First-principles data

Q: What does DFT (r2SCAN) give for HfNiP in Pnma?
A: The formation energy per atom is -1.11 eV atom⁻¹.